formula  system  theory  remark  ΔBE(O 1s) relative to the O mean in the defect-free film [eV]
glassy InGaZnO$_4$  O atom (neighbours Ga at 1.85 Å (which has 4 O), In at 2.09 Å (5 O), In at 2.23 Å (5 O); 2.83 Å from the defect) at an O vacancy (charge +2; the missing O was bonded to 3 In and 1 Ga; nearest metals In at 2.2 Å, Ga at 2.2 Å, In at 2.4 Å, In at 2.9 Å and Zn at 3.5 Å)  HSE06 ΔSCF on r2SCAN geometries  not checked against measurements; a learned potential made the glass; without the cell's charged background, about 0.2 eV higher per unit of positive charge  0.42